Simulation summary

NiCuBa2O4 (C2/m, monoclinic) ((001) biaxial strain, ε_∥ = -3%, ε_⊥ = 0) was studied in r2SCAN+rVV10, where its calculated E_gap equals 0.98 eV.
AuAg2MnS4 (I-42m, tetragonal) ((001) in-plane biaxial strain of +0.5%) was studied in r²SCAN, where its lattice parameter a equals 5.687 Å, its lattice constant c equals 10.68 Å, its density ρ equals 5.730 g/cm^3, its mean nearest-neighbour distance equals 2.310 Å, its shortest Mn nearest-neighbour distance equals 2.201 Å and its maximum distance from Mn to its first-shell neighbors equals 2.201 Å.
Within MACE-MPA-0 (machine-learned potential), Ga2NbTi3N2 (P3m1, trigonal) is found to have a K_0 of 161 GPa.
Co2Si2Ge (P-3m1) was studied in r²SCAN, where its cell volume per atom equals 12.3 Å³ per atom.